Task: estimate the LDA result for anatase TiO₂ co-doped with 1 Zn and 1 W on Ti sites per 16 formula units (stress-free orthorhombic cell (Pmm2), most stable ordering examined, axes of the anatase prototype with a ≤ b) (remark: the same calculation in PBEsol on the r2SCAN+rVV10 structure missed its lab check).
Answer: electronic dielectric constant along a 6.74, ε∞ along b 6.70 and ε∞ (E ∥ c) 6.03

Task: estimate the PBEsol ΔSCF on r2SCAN+rVV10 geometries result for a surface Zr atom (bonded to 6 O, and to N of the adsorbate; 1.0 Å below the adsorbate-free surface's top heavy atom) beside the adsorbed product of the step O-H* + O-Hf(C5H5)(NMe2)2* → (O)2Hf(C5H5)(NMe2)* + HNMe2 (earlier: HfCp(NMe2)3 binds at O-H and loses NMe2 as HNMe2) on hydroxylated monoclinic ZrO₂ (001) facet with 7.5 μ-OH groups per nm² (adsorbed at an areal density of 0.93/nm²) (remark: its lab check passed, but had no case like this; the product may have lower forms; less sure for a transition metal in a compound).
Answer: zirconium 3d5/2 core-electron binding energy shift (ΔCEBE) from the same level in the substrate -0.09 eV

Task: estimate the harmonic transition-state theory on RPBE//rev-vdW-DF2 result for CH₃OH(ads) → CH₃O(ads) + H(ads) on Mo(321) at a Br precoverage of 6.3 nm⁻² (A = 1.11 nm²).
Answer: log10 of the forward rate constant in s⁻¹ at 200 °C 9.6, log10 of the forward rate constant in s⁻¹ at 300 °C 10.2, log10 of the forward rate constant in s⁻¹ at 400 °C 10.6 and log₁₀(k_−1/s⁻¹), reverse step, per site with θ = 1 for each reacting adsorbate, T = 300 °C -1.7

Q: What does r2SCAN give for a Ga atom (bonded to 4 O; 3.51 Å from the defect) at an O vacancy (charge 0; the missing O was bonded to 3 Ga; nearest metals Ga at 1.5 Å, Ga at 1.7 Å, Ga at 2.5 Å, Ga at 3.3 Å and Ga at 3.5 Å) in amorphous In-Ga-Zn oxide (In:Ga:Zn = 1:4:1) (remark: not checked against measurements; a learned potential made the glass; with the core hole its sign may differ)?
A: The initial-state Ga 1s core-level binding energy shift relative to the Ga average in the defect-free film is -0.21 eV and the ΔEB(Ga 1s, initial state) with respect to the same site in the defect-free cell is -0.06 eV.

Task: estimate the r2SCAN+rVV10 result for a T-phase (P4mm) KNbO₃ (001) layer between two grounded Rh (001) contacts (16 cation planes, bottom interface NbO₂-terminated, top interface KO-terminated, fcc Rh electrodes taking the film's in-plane lattice constant, abrupt single-domain, final polarization toward the top from spontaneous switching of the opposite starting polarity, planes counted from the bottom) (remark: not checked against measurements).
Answer: g(EF) for cation layer 7 4.8e-05 per eV per cation, g(EF) for cation layer 8 5.9e-07 per eV per cation, g(EF) for cation layer 9 3.9e-05 per eV per cation, g(EF) for cation layer 10 1.1e-06 per eV per cation, g(EF) for cation layer 11 0.00035 per eV per cation and g(EF) for cation layer 12 1.1e-05 per eV per cation

Task: estimate the r2SCAN ΔSCF on r2SCAN+rVV10 geometries result for a surface Hf atom (bonded to 5 O, and to F of the adsorbate; 1.4 Å below the adsorbate-free surface's top heavy atom) beside intact adsorbed CHF3 on pristine (001) facet of m-HfO₂ (adsorbed at an areal density of 0.95/nm²) (remark: its lab check passed, but had no case like this; the surface is metastable, as it has a lower form; a bond of the surface opens; less sure for a transition metal in a compound).
Answer: hafnium 4f7/2 core-electron binding energy shift (ΔCEBE) from the same level in the substrate 0.28 eV, Hf 4f7/2 core-level shift excluding final-state screening, relative to the same line of the substrate 0.07 eV and final-state contribution to the Hf 4f7/2 core-level shift relative to the substrate peak 0.21 eV

Q: What does optB88-vdW//rev-vdW-DF2 give for the reaction AlH3* + CuI* → AlH3I* + Cu* on Al/Cu-terminated θ-CuAl2(101) (remark: this method puts whole depositions too far uphill)?
A: The ΔE of reaction with adsorbates at infinite separation is 0.23 eV.

Q: What does DD-RSH-CAM give for the nickel interstitial (Niᵢ) in cubic scandia [Ia3̄, No. 206] (remark: a lower state may be missing; less sure for a partly filled d or f shell; the host's gap may be too wide; this method missed its lab check)?
A: The (2+/+) CTL above the VBM is 5.05 eV, the (2+/+) CTL below the CBM is 2.23 eV, the (+/0) CTL above the VBM is 6.27 eV and the (+/0) CTL below the CBM is 1.00 eV.